First-principles data

According to DFT (PBE), BaCd4La in F-43m has a calculated band gap of 0.00 eV.
At the PBE0 level, HfSeTe in P2/m (-2.4% strain applied along the [100] axis) shows a calculated band gap of 0.00 eV.
According to DFT (PBEsol), ordered In0.2Ga0.4Al0.4P in R3m (ε_biax = +3% in the (11-20) plane) has a calculated band gap of 0.77 eV.
At the DFT (PBEsol) level, a nanosheet of PbSb2Te4 shows a calculated band gap of 0.73 eV.
According to mBJ, W4Se7S in Cm (-3% biaxial strain in the (001) plane) has a mh* (harmonic average over directions) of 0.718 m_e.
At the DFT (PBEsol) level, CoPt3Ni2Si3 in I-4m2 shows an electronic density of states near the Fermi level (within about 0.2 eV) of 0.735 states/eV per atom, a spin polarization near EF of -4.59 % and a maximum local spin moment of 0.191 Bohr magnetons.
At the DFT (PBEsol) level, a nanosheet of TiMo2S6 (cell parameters taken from TiSn2S6) shows an electronic density of states near the Fermi level (within about 0.2 eV) of 0.529 states/eV per atom.
At the DFT (PBE) level, ZrWGa6 in C2/m (ε_biax = -1% in the (010) plane) shows a d_max from W to its first coordination shell of 2.939 Å and a strain perpendicular to the (010) plane of 0.846 %.